Calculations on an aluminum-for-tin substitution in tetragonal SnGe2 (I41/amd, No. 141) (1 in 10) with r2SCAN meta-GGA yield a substitution energy of 0.0 eV.
With MACE-MPA-0 (machine-learned potential), we obtain for a tungsten-for-niobium substitution (5-fold site) in tetragonal Nb4N3 (1 in 20) a substitution energy of 1.5 eV.
Calculations on Bi substituting for Sb in Ba2LaSbO6 (C2/m) (1 in 4) with BLYP+D3 (remark: doubtful: it includes the strain energy of another functional's geometry) yield a substitution energy of 2.1 eV.
Calculations on P substituting for S in PdPt3S4 (P42/m) (1 in 16) with vdW-DF2 (remark: doubtful: it includes the strain energy of another functional's geometry) yield a substitution energy of 0.3 eV.
With GGA-PBEsol, we obtain for a chlorine-for-sulfur substitution in lautite (CuAsS) (1 in 8) a substitution energy of 0.4 eV.
With LAK, we obtain for Pd substituting for Si (site 2 of 3) in breyite (CaSiO3) (P-1) (1 in 6) (remark: doubtful: it includes the strain energy of another functional's geometry) a substitution energy of 9.9 eV.
With PET-OMat-S+D3(BJ) (machine-learned potential), we obtain for a gold-for-copper substitution in triclinic CuC4NH3I (P-1, No. 2) (1 in 4) a substitution energy of 0.7 eV.
Calculations on an iodine-for-selenium substitution (5-fold site) in monoclinic CaY2Se4 (P2/m, No. 10) (1 in 16) with HSE06 hybrid DFT (remark: doubtful: it includes the strain energy of another functional's geometry) yield a substitution energy of 1.7 eV.